{"compound": "Al7BN8", "space_group": "Cm", "system": "In at the B position (InB), an ordered alloy", "method": "DD-RSH-CAM", "r_min(In–N), charge state q = -4 [Å]": 2.20, "distance of the In atom from the lattice site, charge -4 [Å]": 0.20}